crystal; case; method; remark; mean adsorption energy per N atom, N taken from gaseous NH3 minus 3/2 H2, negative if exothermic [eV]
layer of atomic N on the Al-terminated γ-TiAl(110) surface; indices of the four-atom cell, 4.4 N atoms/nm²; BEEF-vdW on rescaled rev-vdW-DF2 geometries; the same calculation in rev-vdW-DF2 missed its lab check on pure metals; -0.74